Simulation summary

At the r2SCAN meta-GGA level, Y3Pt12Ga (P4/mmm) shows an absorption of a small sphere in water (400 to 700 nm) of 9.1 μm²/μm³ and an absorption of a small sphere in water (700 to 1350 nm) of 5.3 μm²/μm³.
According to HSE06 hybrid DFT, Fe3CoAs8 (P2/m, No. 10) has a calculated band gap of 0.00 eV.
At the r2SCAN+rVV10 level, Sr2GaGeAs (P21/m, No. 11) shows a band centre from the Fermi level (filled shells, Ge 4p) of -1.86 eV, an electrons per atom (filled shells, As 4s) of 1.6, a band centre from the Fermi level (filled shells, As 4s) of -10.49 eV, an electrons per atom (filled shells, As 4p) of 4.5 and a band centre from the Fermi level (filled shells, As 4p) of -2.13 eV.
According to r2SCAN meta-GGA, Ni5RhZn6 (Cmmm, No. 65) has a width of hyperbolic range of 0.00 eV and a mean interband ε2 from 800 to 2500 nm of 30.
At the r2SCAN meta-GGA level, PuNi (Cmcm) shows a resistivity times mean free path along worst axis of 12.1 ×10⁻¹⁶ Ω m² and a spin polarisation of current of -38 %.
At the r2SCAN+U level, VB2O4 (C2/c, No. 15) shows a distance to the next valence band of its spin of 0.00 eV.
At the r2SCAN meta-GGA level, Cs2PtF6 (Fm-3m, No. 225) shows a nearest neighbours (Pt–F) of 1.95 Å and a nearest neighbours (Cs–F) of 3.21 Å.
According to r2SCAN meta-GGA, Ba3Al (Pnma, No. 62) has a mean Bader charge (Ba) of 0.82 e and a mean Bader charge (Al) of -2.19 e.
At the r2SCAN+rVV10 level, PbH2 (P4/nmm, No. 129) shows a nearest neighbours (H–H) of 0.75 Å and a nearest neighbours (Pb–Pb) of 3.36 Å.
According to r2SCAN meta-GGA, AuSn2P (R-3m, No. 166) has a shear modulus of 37.9 GPa, a Young's modulus of 97.9 GPa, a Poisson ratio of 0.29, a density of 8.72 g/cm³, a hydrostatic bulk modulus of 76.6 GPa and a universal anisotropy index of 0.99.
At the r2SCAN meta-GGA level, Ag2O(SO4) (C2/m) shows a formation energy of -0.78 eV per atom.
At the r2SCAN shifted to the HSE06 gap level, GaAsO4·H2O (C2/c, No. 15) shows a refractive index at 589 nm (at 43° from c) of 1.71, a refractive index at 589 nm (along b) of 1.72 and a refractive index at 589 nm (at 19° from a) of 1.78.